Calculated properties

ωB97X-D3(BJ) predicts that gaseous MoOCl(NH2) (name: amidochlorooxomolybdenum) (remark: a ground state's spin is unsure) has a Hirshfeld atomic charge of Mo of 0.73 e, a Hirshfeld atomic charge of O of -0.34 e, a Hirshfeld atomic charge of Cl of -0.27 e, a Hirshfeld charge of the amido ligand of -0.12 e, a Mo Hirshfeld spin population of 1.82 and an O Hirshfeld spin population of -0.03.

ωB97X-D3(BJ) predicts that gaseous Mo(acac) (name: (acetylacetonato)molybdenum) (remark: a ground state's spin is unsure) has a Hirshfeld atomic charge of Mo of 0.22 e, a Hirshfeld partial charge on the acetylacetonate (acac) group of -0.22 e, a Mo Hirshfeld spin population of 4.73 and a Hirshfeld spin population on the acetylacetonato ligand of 0.27.

ωB97X-D3(BJ) gives gaseous MoCl3(NH2)⁺ (doublet, cation of: amidotrichloromolybdenum) a Hirshfeld atomic charge of Mo of 0.82 e, an algebraically smallest Hirshfeld charge of an individual chlorine atom of 0.01 e, a most positive Hirshfeld charge on a single Cl atom of 0.02 e, a Hirshfeld charge of the amido ligand of 0.15 e, a Mo Hirshfeld spin population of 0.79 and a minimum Hirshfeld spin population on any Cl atom of 0.05.

ωB97X-D3(BJ) predicts that gaseous MoCpMe (name: (cyclopentadienyl)(methyl)molybdenum) has a Hirshfeld atomic charge of Mo of 0.43 e, a cyclopentadienyl Hirshfeld charge q(Cp) of -0.18 e, a Hirshfeld charge of the methyl ligand of -0.25 e, a Mo Hirshfeld spin population of 1.75, a Hirshfeld α − β electron population of the cyclopentadienyl ligand of 0.19 and a Hirshfeld spin on the Me ligand of 0.07.

ωB97X-D3(BJ) gives gaseous Mo(CO)2(PMe3)⁺ (doublet, cation of: dicarbonyl(trimethylphosphine)molybdenum) a Hirshfeld atomic charge of Mo of 0.59 e, a Hirshfeld charge on each CO ligand of -0.04 e, a Hirshfeld charge on the trimethylphosphine ligand of 0.49 e, a Mo Hirshfeld spin population of 0.80, a net spin population on each carbon monoxide ligand by Hirshfeld partitioning of 0.07 and a Hirshfeld spin population on the PMe3 ligand of 0.07.

ωB97X-D3(BJ) predicts that gaseous Mo(C2H4)(CO)4 (name: tetracarbonyl(ethylene)molybdenum) has a Hirshfeld atomic charge of Mo of 0.31 e, a net charge on the bound ethylene molecule from Hirshfeld population analysis of -0.01 e, a least positive net Hirshfeld charge on one coordinated CO of -0.14 e and a highest q$_{Hirshfeld}$ among the carbonyl ligands of -0.04 e.

ωB97X-D3(BJ) gives gaseous MoOF4 (name: tetrafluorooxomolybdenum) a Hirshfeld atomic charge of Mo of 1.13 e, a Hirshfeld atomic charge of O of -0.24 e and a Hirshfeld (stockholder) charge of each F atom of -0.22 e.

ωB97X-D3(BJ) predicts that gaseous MoCpCl(CO)2 (name: dicarbonylchloro(cyclopentadienyl)molybdenum) (remark: a ground state's spin is unsure) has a Hirshfeld atomic charge of Mo of 0.41 e, a cyclopentadienyl Hirshfeld charge q(Cp) of 0.05 e, a Hirshfeld atomic charge of Cl of -0.29 e and a Hirshfeld charge on each CO ligand of -0.09 e.

ωB97X-D3(BJ) predicts that gaseous MoCl3I⁻ (quartet, anion of: trichloroiodomolybdenum) has a Hirshfeld atomic charge of Mo of 0.40 e, an algebraically smallest Hirshfeld charge of an individual chlorine atom of -0.38 e, a most positive Hirshfeld charge on a single Cl atom of -0.31 e, a Hirshfeld atomic charge of I of -0.39 e, a Mo Hirshfeld spin population of 2.46 and a minimum Hirshfeld spin population on any Cl atom of 0.12.

ωB97X-D3(BJ) gives gaseous MoCl2(PMe3)⁻ (sextet, anion of: dichloro(trimethylphosphine)molybdenum) (remark: a ground state's spin is unsure) a Hirshfeld atomic charge of Mo of -0.01 e, a Hirshfeld (stockholder) charge of each Cl atom of -0.49 e, a Hirshfeld charge on the trimethylphosphine ligand of -0.02 e, a Mo Hirshfeld spin population of 4.35, a minimum Hirshfeld spin population on any Cl atom of 0.14 and a maximum Hirshfeld N$_α$ − N$_β$ on one Cl atom of 0.15.

ωB97X-D3(BJ) predicts that gaseous MoO2Cl(OMe)⁺ (doublet, cation of: chloro(methoxo)dioxomolybdenum) has a Hirshfeld atomic charge of Mo of 1.05 e, a lowest net charge from Hirshfeld population analysis on any single-atom O ligand of the central Mo of -0.23 e, a highest Hirshfeld charge on a terminal O atom bonded to the central Mo of -0.22 e, a Hirshfeld atomic charge of Cl of -0.03 e, a methoxo ligand charge (Hirshfeld) of 0.43 e and a Mo Hirshfeld spin population of -0.02.

ωB97X-D3(BJ) predicts that gaseous MoCl3(NCMe)⁺ (triplet, cation of: (acetonitrile)trichloromolybdenum) has a Hirshfeld atomic charge of Mo of 0.76 e, a Hirshfeld (stockholder) charge of each Cl atom of -0.05 e, a Hirshfeld charge on the acetonitrile ligand of 0.39 e, a Mo Hirshfeld spin population of 1.51, a Hirshfeld spin population ρ$_{spin}$ of each Cl of 0.12 and a Hirshfeld spin population on the acetonitrile ligand of 0.12.

ωB97X-D3(BJ) predicts that gaseous MoCl2I⁻ (quintet, anion of: dichloroiodomolybdenum) has a Hirshfeld atomic charge of Mo of 0.26 e, a Hirshfeld (stockholder) charge of each Cl atom of -0.43 e, a Hirshfeld atomic charge of I of -0.40 e, a Mo Hirshfeld spin population of 3.57, a Hirshfeld spin population ρ$_{spin}$ of each Cl of 0.14 and an I Hirshfeld spin population of 0.15.

ωB97X-D3(BJ) predicts that gaseous Mo(NMe2)4 (name: tetrakis(dimethylamido)molybdenum) has a Hirshfeld atomic charge of Mo of 0.64 e and a Hirshfeld charge on each NMe2 ligand of -0.16 e.

ωB97X-D3(BJ) gives gaseous MoMeCl3 (name: trichloro(methyl)molybdenum) a Hirshfeld atomic charge of Mo of 0.62 e, a Hirshfeld charge of the methyl ligand of -0.09 e, a Hirshfeld (stockholder) charge of each Cl atom of -0.18 e, a Mo Hirshfeld spin population of 1.62, a Hirshfeld spin on the Me ligand of 0.05 and a Hirshfeld spin population ρ$_{spin}$ of each Cl of 0.11.

ωB97X-D3(BJ) predicts that gaseous Mo(C6H6)2 (name: bis(benzene)molybdenum) has a Hirshfeld atomic charge of Mo of 0.24 e and a Hirshfeld charge on each benzene ligand of -0.12 e.

ωB97X-D3(BJ) gives gaseous MoCl5(NCO)⁻ (doublet, anion of: pentachloro(isocyanato)molybdenum) a Hirshfeld atomic charge of Mo of 0.68 e, an algebraically smallest Hirshfeld charge of an individual chlorine atom of -0.28 e, a most positive Hirshfeld charge on a single Cl atom of -0.23 e, a Hirshfeld charge on the isocyanato ligand of -0.33 e, a Mo Hirshfeld spin population of 0.80 and a minimum Hirshfeld spin population on any Cl atom of -0.01.

ωB97X-D3(BJ) gives gaseous MoMe6 (name: hexamethylmolybdenum) a Hirshfeld atomic charge of Mo of 0.73 e and a net Hirshfeld charge of each methyl (CH3) ligand of -0.12 e.

ωB97X-D3(BJ) gives gaseous Mo(C4H6)⁻ (sextet, anion of: (butadiene)molybdenum) (remark: a ground state's spin is unsure) a Hirshfeld atomic charge of Mo of -0.28 e, a Hirshfeld charge on the butadiene ligand of -0.72 e, a Mo Hirshfeld spin population of 4.69 and a Hirshfeld spin population on the butadiene ligand of 0.31.

ωB97X-D3(BJ) gives gaseous Mo(allyl)⁻ (quintet, anion of: (allyl)molybdenum) (remark: a ground state's spin is unsure) a Hirshfeld atomic charge of Mo of -0.26 e, a total Hirshfeld charge of the allyl fragment of -0.74 e, a Mo Hirshfeld spin population of 3.90 and a Hirshfeld spin population on the allyl ligand of 0.10.

ωB97X-D3(BJ) gives gaseous MoSF2⁻ (quartet, anion of: difluorosulfidomolybdenum) a Hirshfeld atomic charge of Mo of 0.38 e, a Hirshfeld atomic charge of S of -0.63 e, a Hirshfeld (stockholder) charge of each F atom of -0.37 e, a Mo Hirshfeld spin population of 2.69, a S Hirshfeld spin population of 0.16 and a Hirshfeld spin population ρ$_{spin}$ of each F of 0.08.

ωB97X-D3(BJ) gives gaseous MoF2Cl2⁻ (quartet, anion of: dichlorodifluoromolybdenum) a Hirshfeld atomic charge of Mo of 0.53 e, a Hirshfeld (stockholder) charge of each F atom of -0.33 e, a Hirshfeld (stockholder) charge of each Cl atom of -0.43 e, a Mo Hirshfeld spin population of 2.55, a Hirshfeld spin population ρ$_{spin}$ of each F of 0.09 and a Hirshfeld spin population ρ$_{spin}$ of each Cl of 0.13.

ωB97X-D3(BJ) gives gaseous MoCl(OEt)⁻ (sextet, anion of: chloro(ethoxo)molybdenum) a Hirshfeld atomic charge of Mo of 0.07 e, a Hirshfeld atomic charge of Cl of -0.53 e, a Hirshfeld charge on the ethoxy ligand of -0.54 e, a Mo Hirshfeld spin population of 4.64, a Cl Hirshfeld spin population of 0.15 and a Hirshfeld spin population on the ethoxy ligand of 0.21.

ωB97X-D3(BJ) gives gaseous MoO2(OMe)⁻ (singlet, anion of: methoxodioxomolybdenum) a Hirshfeld atomic charge of Mo of 0.38 e, a Hirshfeld charge per terminal O on the central Mo atom of -0.53 e and a methoxo ligand charge (Hirshfeld) of -0.33 e.

ωB97X-D3(BJ) predicts that gaseous Mo(tBu)Cl5⁻ (doublet, rearranged, anion of: (tert-butyl)pentachloromolybdenum) (remark: lacks the spin-orbit correction) has a Hirshfeld atomic charge of Mo of 0.37 e, an algebraically smallest Hirshfeld charge of an individual chlorine atom of -0.38 e, a most positive Hirshfeld charge on a single Cl atom of 0.06 e, a Mo Hirshfeld spin population of 0.82, a minimum Hirshfeld spin population on any Cl atom of 0.01 and a maximum Hirshfeld N$_α$ − N$_β$ on one Cl atom of 0.08.

ωB97X-D3(BJ) predicts that gaseous Mo(cod)(CO)4⁻ (doublet, anion of: tetracarbonyl(1,5-cyclooctadiene)molybdenum) has a Hirshfeld atomic charge of Mo of 0.28 e, a Hirshfeld charge on the 1,5-cyclooctadiene ligand of -0.42 e, a least positive net Hirshfeld charge on one coordinated CO of -0.27 e, a highest q$_{Hirshfeld}$ among the carbonyl ligands of -0.18 e, a Mo Hirshfeld spin population of 0.09 and a Hirshfeld spin population on the 1,5-cyclooctadiene ligand of 0.25.

ωB97X-D3(BJ) gives gaseous Mo(dmae)2⁺ (quartet, cation of: bis(2-dimethylaminoethoxo)molybdenum) a Hirshfeld atomic charge of Mo of 0.67 e, a Hirshfeld charge on each 2-dimethylaminoethoxo ligand of 0.17 e, a Mo Hirshfeld spin population of 2.62 and a Hirshfeld spin population on each 2-dimethylaminoethoxo ligand of 0.19.

ωB97X-D3(BJ) predicts that gaseous Mo(CO)2(CNMe)⁺ (doublet, cation of: dicarbonyl(methyl isocyanide)molybdenum) (remark: a ground state's spin is unsure) has a Hirshfeld atomic charge of Mo of 0.72 e, a Hirshfeld charge on each CO ligand of 0.00 e, a Hirshfeld charge on the methyl isocyanide ligand of 0.29 e, a Mo Hirshfeld spin population of 0.79, a net spin population on each carbon monoxide ligand by Hirshfeld partitioning of 0.06 and a Hirshfeld spin population on the methyl isocyanide ligand of 0.10.

ωB97X-D3(BJ) gives gaseous MoO2Cl2(OH2)⁻ (doublet, in loosely held pieces, anion of: aquadichlorodioxomolybdenum) a Hirshfeld atomic charge of Mo of 0.66 e, a Hirshfeld (stockholder) charge of each Cl atom of -0.35 e, a Mo Hirshfeld spin population of 0.78 and a Hirshfeld spin population ρ$_{spin}$ of each Cl of 0.08.

ωB97X-D3(BJ) gives gaseous Mo(EtCp)2H2⁺ (doublet, cation of: bis(ethylcyclopentadienyl)dihydridomolybdenum) a Hirshfeld atomic charge of Mo of 0.52 e, a Hirshfeld charge on each ethylcyclopentadienyl ligand of 0.29 e, a Hirshfeld charge per terminal H on the central Mo atom of -0.05 e, a Mo Hirshfeld spin population of 0.85, a Hirshfeld spin population on each ethylcyclopentadienyl ligand of 0.07 and a Hirshfeld spin population ρ$_{spin}$ of each single-atom H substituent on the central Mo of 0.01.

ωB97X-D3(BJ) predicts that gaseous Mo(C2Me2)(CO)4 (name: (2-butyne)tetracarbonylmolybdenum) has a Hirshfeld atomic charge of Mo of 0.28 e, a Hirshfeld charge on the 2-butyne ligand of -0.06 e, a least positive net Hirshfeld charge on one coordinated CO of -0.09 e and a highest q$_{Hirshfeld}$ among the carbonyl ligands of -0.02 e.

ωB97X-D3(BJ) gives gaseous MoCl4(OMe)⁻ (triplet, anion of: tetrachloro(methoxo)molybdenum) a Hirshfeld atomic charge of Mo of 0.57 e, an algebraically smallest Hirshfeld charge of an individual chlorine atom of -0.40 e, a most positive Hirshfeld charge on a single Cl atom of -0.29 e, a methoxo ligand charge (Hirshfeld) of -0.22 e, a Mo Hirshfeld spin population of 1.64 and a minimum Hirshfeld spin population on any Cl atom of 0.05.